{"formula": "α-cristobalite SiO2(101) with 4.9 single silanols per nm²", "case": "Cl atom (in ClOV; bonded to V) of the adsorbed product of the step O-VOCl2* + H → O-VOCl* + HCl (earlier: VOCl3 binds at O-H and loses Cl as HCl), coverage 0.61 per nm²", "xc": "r²SCAN+rVV10", "remark": "the product may have lower forms", "chlorine–vanadium bond length [Å]": 2.22, "height above the topmost non-hydrogen atom of the adsorbate-free surface [Å]": 2.4}